Calculated properties

compound  system  functional  remark  result
bixbyite-phase Y2O3(111) after hydroxylation, with 3.1 OH/nm² in bridging positions  Cl atom (in Cl3Hf; bonded to Hf, and to Y of the surface; accepting an H bond from O) of the adsorbed product of the step O-H* + HfCl4 → O-HfCl3* + HCl, adsorption density 0.52 nm⁻²  HSE06 ΔSCF on r²SCAN+rVV10 geometries  not checked against measurements; the product may have lower forms  core-level Cl 2p3/2 binding-energy shift (relative to Cl bonded to Hf in gaseous HfCl4) -4.00 eV
bare CoSi2(111), ending in a Si-Co-Si trilayer  Cl atom (bonded to Si and Co of the surface) of reacted HfCl4 (split into Cl3Hf (on Co and Si) and Cl (on Co and Si)), coverage 0.91 per nm²  RPBE ΔSCF on r²SCAN+rVV10 geometries  not checked against measurements; other products may be lower  core-level Cl 2p3/2 binding-energy shift (relative to Cl bonded to Hf in gaseous HfCl4, after adding the adsorbate-free surface's work function) -2.11 eV
unpassivated silicon (100) in the p(2×2) tilted-dimer structure  Cl atom (bonded to Si of the surface; one of 2 alike) of reacted GeCl4 (split into Cl2Ge (on Si) and 2 × Cl (on Si)), adsorption density 0.85 nm⁻²  PBEsol ΔSCF on r²SCAN+rVV10 geometries  not checked against measurements; other products may be lower  core-level Cl 2p3/2 binding-energy shift (relative to Cl bonded to Ge in gaseous GeCl4) -2.39 eV
Si0.5Ge0.5(100)-(2×1), with one H on each dimer atom  Cl atom (bonded to Al; one of 3 alike) of intact adsorbed AlCl3, coverage 0.82 per nm²  r²SCAN ΔSCF on r²SCAN+rVV10 geometries  not checked against measurements; one random arrangement of the alloy  core-level Cl 2p3/2 binding-energy shift (relative to Cl bonded to Al in gaseous AlCl3) -2.60 eV; initial-state part of the Cl 2p3/2 shift (relative to Cl bonded to Al in gaseous AlCl3) -0.99 eV; final-state (screening) part of the Cl 2p3/2 shift (relative to Cl bonded to Al in gaseous AlCl3) -1.61 eV